{"compound": "initially bare cubic TaN(100), then modified (added O: 5.2 per nm²)", "system": "recoil ejection of N from the surface, single trajectory, N bonded to 3 Ta atoms of the slab and 0.81 Å lower than the highest atom, given 10.39 eV of kinetic energy along the outward normal, 0.77 nm² supercell, T = 0 K", "method": "r2SCAN molecular dynamics", "atomic-sphere-projected spin magnetic moment of the nitrogen at 4.62 fs into the trajectory [μ_B]": 0.00, "atomic-sphere-projected spin magnetic moment of the nitrogen at 9.91 fs into the trajectory [μ_B]": 0.01, "atomic-sphere-projected spin magnetic moment of the nitrogen at 15.34 fs into the trajectory [μ_B]": 1.00, "atomic-sphere-projected spin magnetic moment of the nitrogen at 23.05 fs into the trajectory [μ_B]": 1.32, "atomic-sphere-projected spin magnetic moment of the nitrogen at 33.39 fs into the trajectory [μ_B]": 1.56, "atomic-sphere-projected spin magnetic moment of the nitrogen at 43.34 fs into the trajectory [μ_B]": 1.70}
{"compound": "pristine Cu(111) after an uptake of 18.2 N atoms nm⁻²", "system": "recoil ejection of N from the surface, outermost N atom with 4 N-Cu bonds to the surface, 6.513 eV recoil along the outward surface normal, 0.66 nm² cell, 0 K, single trajectory", "method": "r2SCAN molecular dynamics", "atomic-sphere-projected spin magnetic moment of the nitrogen at 5.82 fs into the trajectory [μ_B]": 0.00, "atomic-sphere-projected spin magnetic moment of the nitrogen at 12.54 fs into the trajectory [μ_B]": 0.54, "atomic-sphere-projected spin magnetic moment of the nitrogen at 19.73 fs into the trajectory [μ_B]": 1.01, "atomic-sphere-projected spin magnetic moment of the nitrogen at 31.34 fs into the trajectory [μ_B]": 1.66, "atomic-sphere-projected spin magnetic moment of the nitrogen at 45.14 fs into the trajectory [μ_B]": 1.81, "atomic-sphere-projected spin magnetic moment of the nitrogen at 60.3 fs into the trajectory [μ_B]": 1.88}